Calculated properties

binary-encounter-Bethe (BEB) theory on G0W0 levels//ωB97X-D3(BJ) predicts that gaseous InMe(NMe2) (name: (dimethylamido)(methyl)indium) (remark: not checked against measurements) has an ionization rate constant Kiz for Maxwellian electrons at Te = 2 eV of 1e-15 m³/s, an ionization rate constant Kiz for Maxwellian electrons at Te = 3 eV of 5.8e-15 m³/s, an ionization rate constant Kiz for Maxwellian electrons at Te = 5 eV of 2.9e-14 m³/s and an ionization rate constant Kiz for Maxwellian electrons at Te = 10 eV of 1.3e-13 m³/s.
binary-encounter-Bethe (BEB) theory on G0W0 levels//ωB97X-D3(BJ) gives gaseous BEtCl2 (name: dichloro(ethyl)borane) (remark: not checked against measurements) an ionization rate constant Kiz for Maxwellian electrons at Te = 2 eV of 2e-16 m³/s, an ionization rate constant Kiz for Maxwellian electrons at Te = 3 eV of 2.1e-15 m³/s, an ionization rate constant Kiz for Maxwellian electrons at Te = 5 eV of 1.7e-14 m³/s and an ionization rate constant Kiz for Maxwellian electrons at Te = 10 eV of 9.5e-14 m³/s.
binary-encounter-Bethe (BEB) theory on G0W0 levels//ωB97X-D3(BJ) predicts that gaseous RuH2(CO)3 (name: tricarbonyldihydridoruthenium) (remark: not checked against measurements) has an ionization rate constant Kiz for Maxwellian electrons at Te = 2 eV of 4.2e-16 m³/s, an ionization rate constant Kiz for Maxwellian electrons at Te = 3 eV of 3.2e-15 m³/s, an ionization rate constant Kiz for Maxwellian electrons at Te = 5 eV of 2e-14 m³/s and an ionization rate constant Kiz for Maxwellian electrons at Te = 10 eV of 1e-13 m³/s.
binary-encounter-Bethe (BEB) theory on Hartree-Fock orbitals with an ωB97M-V threshold gives gaseous NbO(OH)(OiPr)2 (name: hydroxodiisopropoxooxoniobium) (remark: not checked against measurements) an ionization rate constant Kiz for Maxwellian electrons at Te = 2 eV of 2.4e-16 m³/s, an ionization rate constant Kiz for Maxwellian electrons at Te = 3 eV of 2.6e-15 m³/s, an ionization rate constant Kiz for Maxwellian electrons at Te = 5 eV of 2.2e-14 m³/s and an ionization rate constant Kiz for Maxwellian electrons at Te = 10 eV of 1.4e-13 m³/s.
binary-encounter-Bethe (BEB) theory on G0W0 levels//ωB97X-D3(BJ) predicts that gaseous Fe(CO)4(SMe2) (name: tetracarbonyl(dimethyl sulfide)iron) (remark: not checked against measurements) has an ionization rate constant Kiz for Maxwellian electrons at Te = 2 eV of 8.4e-16 m³/s, an ionization rate constant Kiz for Maxwellian electrons at Te = 3 eV of 5.2e-15 m³/s, an ionization rate constant Kiz for Maxwellian electrons at Te = 5 eV of 3e-14 m³/s and an ionization rate constant Kiz for Maxwellian electrons at Te = 10 eV of 1.6e-13 m³/s.
binary-encounter-Bethe (BEB) theory on G0W0 levels//ωB97X-D3(BJ) gives gaseous La(NH2)(OEt)2 (name: amidodiethoxolanthanum) (remark: not checked against measurements) an ionization rate constant Kiz for Maxwellian electrons at Te = 2 eV of 9.2e-16 m³/s, an ionization rate constant Kiz for Maxwellian electrons at Te = 3 eV of 6.4e-15 m³/s, an ionization rate constant Kiz for Maxwellian electrons at Te = 5 eV of 3.7e-14 m³/s and an ionization rate constant Kiz for Maxwellian electrons at Te = 10 eV of 1.8e-13 m³/s.
binary-encounter-Bethe (BEB) theory on Hartree-Fock orbitals with an ωB97M-V threshold gives gaseous SbH(NHMe)2 (name: hydridobis(methylamido)antimony) (remark: not checked against measurements) an ionization rate constant Kiz for Maxwellian electrons at Te = 2 eV of 6.4e-16 m³/s, an ionization rate constant Kiz for Maxwellian electrons at Te = 3 eV of 4.3e-15 m³/s and an ionization rate constant Kiz for Maxwellian electrons at Te = 5 eV of 2.4e-14 m³/s.
binary-encounter-Bethe (BEB) theory on G0W0 levels//ωB97X-D3(BJ) gives gaseous Se(NH2)(OiPr) (name: amido(isopropoxo)selenium) (remark: not checked against measurements) an ionization rate constant Kiz for Maxwellian electrons at Te = 2 eV of 5.6e-16 m³/s, an ionization rate constant Kiz for Maxwellian electrons at Te = 3 eV of 4.1e-15 m³/s, an ionization rate constant Kiz for Maxwellian electrons at Te = 5 eV of 2.5e-14 m³/s and an ionization rate constant Kiz for Maxwellian electrons at Te = 10 eV of 1.2e-13 m³/s.
binary-encounter-Bethe (BEB) theory on G0W0 levels//ωB97X-D3(BJ) gives gaseous MoO2Cl2(OMe2) (name: dichloro(dimethyl ether)dioxomolybdenum) (remark: not checked against measurements) an ionization rate constant Kiz for Maxwellian electrons at Te = 2 eV of 2.8e-16 m³/s, an ionization rate constant Kiz for Maxwellian electrons at Te = 3 eV of 3e-15 m³/s, an ionization rate constant Kiz for Maxwellian electrons at Te = 5 eV of 2.3e-14 m³/s and an ionization rate constant Kiz for Maxwellian electrons at Te = 10 eV of 1.3e-13 m³/s.
binary-encounter-Bethe (BEB) theory on G0W0 levels//ωB97X-D3(BJ) predicts that gaseous SiH3(hfac) (name: (hexafluoroacetylacetonato)silane) (remark: not checked against measurements) has an ionization rate constant Kiz for Maxwellian electrons at Te = 2 eV of 1.7e-16 m³/s, an ionization rate constant Kiz for Maxwellian electrons at Te = 3 eV of 1.8e-15 m³/s, an ionization rate constant Kiz for Maxwellian electrons at Te = 5 eV of 1.6e-14 m³/s and an ionization rate constant Kiz for Maxwellian electrons at Te = 10 eV of 1.1e-13 m³/s.
binary-encounter-Bethe (BEB) theory on G0W0 levels//ωB97X-D3(BJ) predicts that gaseous SiMe3Et (name: ethyltrimethylsilane) (remark: not checked against measurements) has an ionization rate constant Kiz for Maxwellian electrons at Te = 2 eV of 3.6e-16 m³/s, an ionization rate constant Kiz for Maxwellian electrons at Te = 3 eV of 3.4e-15 m³/s, an ionization rate constant Kiz for Maxwellian electrons at Te = 5 eV of 2.5e-14 m³/s and an ionization rate constant Kiz for Maxwellian electrons at Te = 10 eV of 1.3e-13 m³/s.
binary-encounter-Bethe (BEB) theory on G0W0 levels//ωB97X-D3(BJ) predicts that gaseous GeMe3I (name: iodotrimethylgermane) (remark: not checked against measurements) has an ionization rate constant Kiz for Maxwellian electrons at Te = 2 eV of 7.7e-16 m³/s, an ionization rate constant Kiz for Maxwellian electrons at Te = 3 eV of 5.6e-15 m³/s, an ionization rate constant Kiz for Maxwellian electrons at Te = 5 eV of 3.3e-14 m³/s and an ionization rate constant Kiz for Maxwellian electrons at Te = 10 eV of 1.5e-13 m³/s.
binary-encounter-Bethe (BEB) theory on Hartree-Fock orbitals with an ωB97M-V threshold predicts that gaseous HfCl3(OtBu) (name: (tert-butoxo)trichlorohafnium) (remark: not checked against measurements) has an ionization rate constant Kiz for Maxwellian electrons at Te = 2 eV of 2.9e-16 m³/s.
binary-encounter-Bethe (BEB) theory on G0W0 levels//ωB97X-D3(BJ) gives gaseous Ru(C2Me2)(CO)4 (name: (2-butyne)tetracarbonylruthenium) (remark: not checked against measurements) an ionization rate constant Kiz for Maxwellian electrons at Te = 2 eV of 1.1e-15 m³/s, an ionization rate constant Kiz for Maxwellian electrons at Te = 3 eV of 7e-15 m³/s, an ionization rate constant Kiz for Maxwellian electrons at Te = 5 eV of 3.9e-14 m³/s and an ionization rate constant Kiz for Maxwellian electrons at Te = 10 eV of 1.9e-13 m³/s.
binary-encounter-Bethe (BEB) theory on G0W0 levels//ωB97X-D3(BJ) predicts that gaseous AlCpMe2 (name: (cyclopentadienyl)dimethylaluminium) (remark: not checked against measurements) has an ionization rate constant Kiz for Maxwellian electrons at Te = 2 eV of 8e-16 m³/s, an ionization rate constant Kiz for Maxwellian electrons at Te = 3 eV of 5.7e-15 m³/s, an ionization rate constant Kiz for Maxwellian electrons at Te = 5 eV of 3.4e-14 m³/s and an ionization rate constant Kiz for Maxwellian electrons at Te = 10 eV of 1.6e-13 m³/s.
binary-encounter-Bethe (BEB) theory on Hartree-Fock orbitals with an ωB97M-V threshold gives gaseous Zr(OMe)3(OSiMe3) (name: trimethoxo(trimethylsiloxo)zirconium) (remark: not checked against measurements) an ionization rate constant Kiz for Maxwellian electrons at Te = 2 eV of 4.9e-16 m³/s, an ionization rate constant Kiz for Maxwellian electrons at Te = 3 eV of 4.4e-15 m³/s, an ionization rate constant Kiz for Maxwellian electrons at Te = 5 eV of 3.2e-14 m³/s and an ionization rate constant Kiz for Maxwellian electrons at Te = 10 eV of 1.8e-13 m³/s.
binary-encounter-Bethe (BEB) theory on G0W0 levels//ωB97X-D3(BJ) predicts that gaseous IF6 (name: iodine hexafluoride) (remark: not checked against measurements) has an ionization rate constant Kiz for Maxwellian electrons at Te = 2 eV of 2.9e-17 m³/s, an ionization rate constant Kiz for Maxwellian electrons at Te = 3 eV of 4.3e-16 m³/s, an ionization rate constant Kiz for Maxwellian electrons at Te = 5 eV of 5e-15 m³/s and an ionization rate constant Kiz for Maxwellian electrons at Te = 10 eV of 4.2e-14 m³/s.
binary-encounter-Bethe (BEB) theory on G0W0 levels//ωB97X-D3(BJ) gives gaseous V(OiPr) (name: isopropoxovanadium) (remark: not checked against measurements) an ionization rate constant Kiz for Maxwellian electrons at Te = 2 eV of 1.1e-15 m³/s, an ionization rate constant Kiz for Maxwellian electrons at Te = 3 eV of 6e-15 m³/s, an ionization rate constant Kiz for Maxwellian electrons at Te = 5 eV of 2.9e-14 m³/s and an ionization rate constant Kiz for Maxwellian electrons at Te = 10 eV of 1.2e-13 m³/s.
binary-encounter-Bethe (BEB) theory on G0W0 levels//ωB97X-D3(BJ) gives gaseous InH2(NEtMe) (name: (ethylmethylamido)dihydridoindium) (remark: not checked against measurements) an ionization rate constant Kiz for Maxwellian electrons at Te = 2 eV of 6.1e-16 m³/s, an ionization rate constant Kiz for Maxwellian electrons at Te = 3 eV of 4.2e-15 m³/s, an ionization rate constant Kiz for Maxwellian electrons at Te = 5 eV of 2.5e-14 m³/s and an ionization rate constant Kiz for Maxwellian electrons at Te = 10 eV of 1.2e-13 m³/s.
binary-encounter-Bethe (BEB) theory on G0W0 levels//ωB97X-D3(BJ) predicts that gaseous GeCl3(OAc) (name: (acetato)trichlorogermane) (remark: not checked against measurements) has an ionization rate constant Kiz for Maxwellian electrons at Te = 2 eV of 2.4e-16 m³/s, an ionization rate constant Kiz for Maxwellian electrons at Te = 3 eV of 2.6e-15 m³/s, an ionization rate constant Kiz for Maxwellian electrons at Te = 5 eV of 2.1e-14 m³/s and an ionization rate constant Kiz for Maxwellian electrons at Te = 10 eV of 1.3e-13 m³/s.
binary-encounter-Bethe (BEB) theory on G0W0 levels//ωB97X-D3(BJ) predicts that gaseous MoOClBr (name: bromochlorooxomolybdenum) (remark: not checked against measurements) has an ionization rate constant Kiz for Maxwellian electrons at Te = 2 eV of 3.3e-16 m³/s, an ionization rate constant Kiz for Maxwellian electrons at Te = 3 eV of 2.9e-15 m³/s, an ionization rate constant Kiz for Maxwellian electrons at Te = 5 eV of 2e-14 m³/s and an ionization rate constant Kiz for Maxwellian electrons at Te = 10 eV of 1e-13 m³/s.
binary-encounter-Bethe (BEB) theory on G0W0 levels//ωB97X-D3(BJ) gives gaseous AlMe2Cl (name: chlorodimethylaluminium (DMAC)) (remark: not checked against measurements) an ionization rate constant Kiz for Maxwellian electrons at Te = 2 eV of 2.5e-16 m³/s, an ionization rate constant Kiz for Maxwellian electrons at Te = 3 eV of 2.4e-15 m³/s, an ionization rate constant Kiz for Maxwellian electrons at Te = 5 eV of 1.7e-14 m³/s and an ionization rate constant Kiz for Maxwellian electrons at Te = 10 eV of 9.3e-14 m³/s.
binary-encounter-Bethe (BEB) theory on G0W0 levels//ωB97X-D3(BJ) predicts that gaseous Sb(NMe2)3 (name: tris(dimethylamido)antimony) (remark: not checked against measurements) has an ionization rate constant Kiz for Maxwellian electrons at Te = 2 eV of 1.4e-15 m³/s, an ionization rate constant Kiz for Maxwellian electrons at Te = 3 eV of 8.8e-15 m³/s, an ionization rate constant Kiz for Maxwellian electrons at Te = 5 eV of 4.9e-14 m³/s and an ionization rate constant Kiz for Maxwellian electrons at Te = 10 eV of 2.3e-13 m³/s.
binary-encounter-Bethe (BEB) theory on Hartree-Fock orbitals with an ωB97M-V threshold gives gaseous Ni(allyl)2 (name: bis(allyl)nickel) (remark: not checked against measurements) an ionization rate constant Kiz for Maxwellian electrons at Te = 2 eV of 7.8e-16 m³/s and an ionization rate constant Kiz for Maxwellian electrons at Te = 3 eV of 4.7e-15 m³/s.